Computed values

Formula, Case, Functional, Remark, Result
Mo(C₆H₆)₂ adsorbate on the clean (110) surface of molybdenum, "intact molecule, surface coverage 0.89 nm^-2", rev-vdW-DF2, "the same calculation in r2SCAN+rVV10 missed its lab check; partly dissociated, with a bond stretched by over 18%; at best metastable, as a reacted form is lower in r2SCAN+rVV10", "adsorption energy, defined as E(adsorbate/surface) − E(surface) − E(free adsorbate) -3.06 eV"
EtNH2 adsorbed on bare α-Al2O3(0001), "intact molecule, surface coverage 0.73 nm^-2", ωB97M-V//r²SCAN+rVV10, -, "adsorption energy, defined as E(adsorbate/surface) − E(surface) − E(free adsorbate) -2.14 eV"
PH₃ adsorbate on the (101) surface of α-cristobalite SiO₂ bearing 2.4 Me3SiO– and 2.4 OH groups per nm², "intact molecule, surface coverage 0.61 nm^-2", CCSD(T)-corrected RPA+rSE//r²SCAN+rVV10, not checked against measurements; one of several forms of this termination, "adsorption energy, defined as E(adsorbate/surface) − E(surface) − E(free adsorbate) -0.32 eV"
HCl on hydroxylated monoclinic HfO₂(001) with 7.6 bridging OH per nm², "intact molecule, surface coverage 0.95 nm^-2", HSE06-D3//r²SCAN+rVV10, "not checked against measurements; at best metastable, as a reacted form is lower in r2SCAN+rVV10", "adsorption energy, defined as E(adsorbate/surface) − E(surface) − E(free adsorbate) -0.40 eV"
"HNMe2 adsorbed on Si(100)-(2×1), with one Cl on each dimer atom", "intact molecule, surface coverage 0.85 nm^-2", r²SCAN+rVV10, not checked against measurements, "adsorption energy, defined as E(adsorbate/surface) − E(surface) − E(free adsorbate) -0.27 eV"
SiPh(OMe)3 adsorbed on β-Si3N4(0001) with 6.0 F and 6.0 NH per nm², "intact molecule, surface coverage 0.67 nm^-2", RPBE-D3//r²SCAN+rVV10, not checked against measurements, "adsorption energy, defined as E(adsorbate/surface) − E(surface) − E(free adsorbate) -0.69 eV"
Al(CH₃)₂Cl adsorbed on CoAl(110) exposing both Al and Co atoms, -, r²SCAN+rVV10//rev-vdW-DF2, "the same calculation in rev-vdW-DF2 missed its lab check; some starts fell apart, so it may be short-lived; the slab's lower magnetic state isn't used", energy of adsorption (negative = exothermic) -1.72 eV; formation energy w.r.t. Al(s) + CH₄(g) + HCl(g) + H₂(g) -1.50 eV
"benzotriazole adsorbed on Ru(0001), with a quarter layer of O in hcp hollows (2×2)", "coverage 0.99 per nm², intact", r²SCAN+rVV10, not checked against measurements, "adsorption energy, defined as E(adsorbate/surface) − E(surface) − E(free adsorbate) -1.91 eV"
"RuCp2 adsorbed on 4H-SiC(0001), with one OH on each top Si atom", "intact molecule, surface coverage 1.02 nm^-2", RPBE-D3//r²SCAN+rVV10, not checked against measurements; an idealized termination, "adsorption energy, defined as E(adsorbate/surface) − E(surface) − E(free adsorbate) -0.51 eV"
SiI3OH adsorbed on Si-terminated Mo3Si(110), -, optB88-vdW//rev-vdW-DF2, the same calculation in rev-vdW-DF2 missed its lab check, "energy of adsorption (negative = exothermic) -2.34 eV; formation energy referenced to gas-phase H₂O, SiH₄, HI and H₂ -5.25 eV"
SiI₃CH₃/Cu(111) adsorption system, -, r²SCAN+rVV10//rev-vdW-DF2, the same calculation in rev-vdW-DF2 missed its lab check, "energy of adsorption (negative = exothermic) -1.14 eV; formation energy referenced to gas-phase CH₄, SiH₄, HI and H₂ -3.18 eV"
H₂/Ge(100)-(2×1)-Cl (one Cl bonded to each dimer atom), "intact molecule, surface coverage 0.78 nm^-2", rev-vdW-DF2//r²SCAN+rVV10, not checked against measurements, "adsorption energy, defined as E(adsorbate/surface) − E(surface) − E(free adsorbate) -0.04 eV"
atomic O on the unpassivated (1̄11) facet of m-ZrO₂, coverage of 0.75 nm⁻², ωB97M-V//r²SCAN+rVV10, not checked against measurements, "adsorption energy, defined as E(adsorbate/surface) − E(surface) − E(free adsorbate) -2.64 eV; adsorption energy referenced to half a gas-phase O₂ molecule 0.03 eV"
N₂H₄ on clean amorphous InGaZnO₄, "intact molecule, surface coverage 0.86 nm^-2", r²SCAN+rVV10, "not checked against measurements; one small patch, and a learned potential made the glass", "adsorption energy, defined as E(adsorbate/surface) − E(surface) − E(free adsorbate) -2.17 eV"
NH3 adsorbed on Ni/Si-terminated NiSi(010) (axes b < a < c), -, r²SCAN+rVV10//rev-vdW-DF2, the same calculation in rev-vdW-DF2 missed its lab check, energy of adsorption (negative = exothermic) -1.31 eV
CF₃CHO/Rh(111) adsorption system, -, RPBE//rev-vdW-DF2, the same calculation in rev-vdW-DF2 missed its lab check, "energy of adsorption (negative = exothermic) -0.15 eV; formation energy referenced to gas-phase H₂O, CH₄, HF and H₂ 5.16 eV"